First-principles data

LiBeAs in P63mc, neutral As vacancy, 72-atom cell; SCAN; net μ<sub>spin</sub> per cell: 1 μ_B; max. atomic spin moment m<sub>s</sub>: 0.193 μ_B
Ba<sub>2</sub>V<sub>3</sub>O<sub>9</sub> in P2<sub>1</sub>, vanadium-site rhodium (site 2 of 3), substitution level 1/6; r²SCAN+D3(BJ)-ATM; net μ<sub>spin</sub> per cell: 2 μ_B; max. atomic spin moment m<sub>s</sub>: 0.694 μ_B
GaAl5N6 in P3m1, C substituting for N (site 5 of 6), 5.56% C; PBEsol (remark: doubtful: the moment doesn't fit the electron count, so bands are partly filled on this k-mesh); net μ<sub>spin</sub> per cell: 0.750 μ_B; max. atomic spin moment m<sub>s</sub>: 0.210 μ_B
In<sub>2</sub>Al<sub>4</sub>N<sub>3</sub>P<sub>3</sub> in P3m1, neutral nitrogen vacancy defect (site 2 of 3), 48 atoms/cell; PBEsol (remark: doubtful: the moment doesn't fit the electron count, so bands are partly filled on this k-mesh); net μ<sub>spin</sub> per cell: 0.778 μ_B; max. atomic spin moment m<sub>s</sub>: 0.032 μ_B
BaCrS<sub>2</sub> in P4/nmm, chromium-site iron, substitution level 1/8; r²SCAN+rVV10; net μ<sub>spin</sub> per cell: 0.000 μ_B; max. atomic spin moment m<sub>s</sub>: 3.384 μ_B
Ca<sub>3</sub>STe<sub>2</sub> in P-3m1, neutral lithium in an interstitial position, 24 atoms/cell; r²SCAN50 (remark: doubtful); net μ<sub>spin</sub> per cell: 0.500 μ_B; max. atomic spin moment m<sub>s</sub>: 0.011 μ_B
In<sub>5</sub>Ga<sub>2</sub>P<sub>2</sub>As<sub>5</sub> in Cm, indium-site lead (site 1 of 5), substitution level 1/20; PBEsol (remark: doubtful); net μ<sub>spin</sub> per cell: 0.330 μ_B; max. atomic spin moment m<sub>s</sub>: 0.033 μ_B
Li<sub>2</sub>In<sub>2</sub>STe<sub>3</sub> in C2, tellurium-site antimony (site 1 of 2), substitution level 1/12; r²SCAN+D3(BJ)-ATM; net μ<sub>spin</sub> per cell: 1 μ_B; max. atomic spin moment m<sub>s</sub>: 0.404 μ_B
Cu2FeGeSe4 in Fmm2, Ni substituting for Cu, 1 in 8; HSE06; net μ<sub>spin</sub> per cell: 1 μ_B; max. atomic spin moment m<sub>s</sub>: 3.419 μ_B
Cs<sub>3</sub>RbAu<sub>2</sub>P<sub>2</sub> in Pm, neutral phosphorus vacancy defect (6-fold site), 32 atoms/cell; B3PW91 (remark: doubtful); net μ<sub>spin</sub> per cell: 1 μ_B
TlBr2I in C2/m, Se substituting for Br, 1 in 16; LDA; net μ<sub>spin</sub> per cell: 0.996 μ_B; max. atomic spin moment m<sub>s</sub>: 0.231 μ_B
Ba<sub>2</sub>F<sub>2</sub>BrI in P4mm, neutral fluorine self-interstitial, 24 atoms/cell; MS1 (remark: doubtful); net μ<sub>spin</sub> per cell: 0.333 μ_B; max. atomic spin moment m<sub>s</sub>: 0.099 μ_B